Calculated properties

[PBE0-D3(BJ)] gas-phase reaction Ti(iPr)(OMe)3 → Ti(OMe)3 + iPr: ΔS(298 K, 1 bar) for the reaction = 198 J/(mol K)
[rev-vdW-DF2] AlH3(N(CH3)3) adsorbed on Al/Ir-terminated IrAl(110) precovered with 6.8 Cl per nm², 1.02 nm² cell (remark: it may split as it lands): nearest-neighbour Al_ads–Ir_surf distance = 2.50 Å, minimum Al-Al bond length between adsorbate and surface = 2.53 Å, nearest-neighbour H_ads–Al_surf distance = 1.82 Å, nearest-neighbour H_ads–Ir_surf distance = 1.65 Å, internal Al-N bond length of the adsorbate = 2.01 Å, internal C-N bond length of the adsorbate = 1.50 Å
[DFT-r2SCAN] diffusion of S along the (20-21)[1-210] symmetric tilt GB in hcp Ru (remark: this method missed its lab check): E_segr vs the solute in its ground-state site in bulk Ru (<0 = bound) = -1.59 eV
[r2SCAN+rVV10] BiSbTe3 [P2/m, monoclinic], Re dopant on a Sb site (Re_Sb), an ordered alloy: nearest-neighbor Re-Te distance (charge state +1) = 2.75 Å, magnitude of the Re displacement from its lattice site for defect charge +1 = 0.19 Å, nearest-neighbor Re-Te distance (charge state 0) = 2.71 Å, magnitude of the Re displacement from its lattice site for defect charge 0 = 0.16 Å
[DFT-r2SCAN] rutile tin(IV) oxide, Bi dopant on a Sn site (Bi_Sn), in its lowest form at each charge (remark: the supercell may bias an open shell's anisotropy; not checked against measurements): rate of change of formation energy with (001) in-plane biaxial tensile strain at charge 0 = -112 meV/%, strain derivative of the defect formation energy under uniaxial tension along [100], charge state 0 = -22 meV/%
[r2SCAN-D4/SMD//B3LYP-D4] HOCl + Ge(GeH3)4 → HCl + Ge(GeH3)3(OGeH3) (in water), undissociated molecules at 1 mol/L in pure water, no explicit solvent (remark: checked against only a few measurements): ΔG at 25 °C = -241.4 kJ mol⁻¹
[DFT-r2SCAN] amorphous ternary oxide containing gallium and zinc in a mole ratio of 2 to 1, Ga atom (bonded to 4 O; 3.64 Å from the defect) at interstitial H (charge -1; as a hydroxyl; nearest metals Ga at 2.2 Å, Ga at 2.2 Å, Zn at 2.4 Å, Ga at 2.9 Å and Ga at 3.1 Å) (remark: not checked against measurements; a learned potential made the glass; metals trap two of the electrons; without the cell's charged background, about 0.2 eV higher per unit of positive charge; with the core hole its sign may differ): ΔEB(Ga 1s, initial state) with respect to the pristine-film Ga average = -0.06 eV, initial-state Ga 1s core-level binding energy shift relative to the same atom in the defect-free structure = -0.21 eV
[harmonic transition-state theory on rev-vdW-DF2] reaction Hf(N(CH3)2)3Cp(NH)* → Hf(N(CH3)2)3(Cp)* + NH* on Hf/N-terminated HfN(100) (remark: this method missed its lab check on barriers; a much lower path may exist): lg(k_fwd/s⁻¹) at 200 °C = -20.9, lg(k_fwd/s⁻¹) at 300 °C = -15.0, lg(k_fwd/s⁻¹) at 400 °C = -10.8, log10 of the reverse rate coefficient in s⁻¹ per surface site at 300 °C, for unit coverages of the reacting species = 2.2
[harmonic transition-state theory on RPBE//rev-vdW-DF2] SiHI2* dissociation to SiHI* + I* on the Ti5Si3(0001) surface exposing both Si and Ti (remark: the program warned about an electronic state; further bonds break past the saddle): lg(k_fwd/s⁻¹) at 200 °C = 4.8, lg(k_fwd/s⁻¹) at 300 °C = 6.2, lg(k_fwd/s⁻¹) at 400 °C = 7.2, log10 of the reverse rate coefficient in s⁻¹ per surface site at 300 °C, for unit coverages of the reacting species = -3.9
[DFT-r2SCAN] amorphous Ga2O3, O atom (bonded to 3 Ga; 2.23 Å from the defect) at an O vacancy (charge +2; the missing O was bonded to 3 Ga; nearest metals Ga at 2.2 Å, Ga at 2.5 Å, Ga at 2.5 Å, Ga at 3.0 Å and Ga at 3.6 Å) (remark: not checked against measurements; a learned potential made the glass; without the cell's charged background, about 0.2 eV higher per unit of positive charge; with the core hole its sign may differ): ΔEB(O 1s, initial state) with respect to the pristine-film O average = 0.81 eV, initial-state O 1s core-level binding energy shift relative to the same atom in the defect-free structure = 0.68 eV
[RPBE//rev-vdW-DF2] atomic O on Al-terminated RuAl(100) with 13.0 O per nm² preadsorbed, 1.07 nm² cell (remark: the same calculation in rev-vdW-DF2 missed its lab check on clean surfaces; the surface itself rearranges; the layer rearranges into a lower form than its reference; may include a further rebuilding of the surface): reaction energy of formation from gaseous H2O and gaseous H2 = -0.31 eV, change in adsorption energy relative to the clean surface (positive = weaker binding) = 0.51 eV
[HSE06 on r2SCAN geometries] amorphous In-Ga-Zn oxide (In:Ga:Zn = 1:1:2), Zn atom (bonded to 4 O; 3.58 Å from the defect) at interstitial H (charge +1; as a hydroxyl; nearest metals Zn at 2.4 Å, Zn at 2.6 Å, Zn at 2.8 Å, Ga at 2.9 Å and In at 3.0 Å) (remark: such values missed their lab check; a learned potential made the glass; includes a lasting rearrangement of the glass): electric quadrupole interaction constant C_Q(⁶⁷Zn) = 27.2 MHz
[LC-ωPBE-D3(BJ)/SMD//B3LYP-D4] HF2⁻(aq) with NH4⁺(aq) cleaving the Si-Si bond of Si(OH)F-Si on an edge of a ten-atom silicon cluster capped with H modelling a (100) surface, 3 further explicit waters, etchant at 1 mol/L, its parts already together, associative path (remark: this method missed its lab check; in ωB97M-V/SMD it lies below a neighboring minimum, so is no barrier from that side): ΔG(separated reactants → TS3) at 25 °C with 2 H transfers in TS3 = 47.0 kJ mol⁻¹
[DFT-HSE06] aluminium nitride, Ti–Ge complex (Ti_Al–Ge_Al), charge +1, spin 1/2, about Cs symmetry, nucleus: Al with 4 N at 1.85 to 1.94 Å, 3.19 Å from the atom with the most spin, mean of 2 alike: ²⁷Al CQ = 5.80 MHz, asymmetry of the EFG tensor = 0.17, N↑ − N↓ in the atom's Voronoi cell = 0.005 electrons, p-orbital spin population in the atom's PAW sphere = 0.001 electrons, d-orbital spin population in the atom's PAW sphere = 0.001 electrons
[TASK on r2SCAN geometries] V-doped 4H-SiC (P6₃mc, 1.3×10²¹ cm⁻³, 2.78% of Si sites substituted), periodic array of neutral dopants, site beside 4 C (quasi-cubic), at the undoped r2SCAN lattice, site symmetry m, no spin-orbit coupling (remark: not checked against measurements; another form is close in energy, and other methods may prefer it): VBM shift upon doping, with host-core alignment = -0.086 eV, Bloch character retained by the valence band edge = 92 %, projection of the VBM state onto V = 1.3 %, minority-minus-majority spin splitting of the valence band maximum (VBM) = 0.006 eV
[DFT-HSE06] O vacancy with 2 added F atoms near the amorphous HfO2/amorphous SiO2 interface, 5.5 Å into the amorphous HfO2 from interface 1 (remark: one site in one model; a lower structure may be missing; not checked against measurements): E_bind (>0 if bound) with respect to 2 separate F_i at 4.7 Å inside a-HfO2, EF at the a-HfO2 valence-band maximum = 2.34 eV, binding energy relative to 2 separated F interstitials 4.7 Å deep in amorphous HfO2 (positive for binding), with the Fermi level at the a-HfO2 midgap = 2.34 eV